Simulation summary

KMg4SbTe3 (No. 164) / HSE06 / calculated E_g: 1.76 eV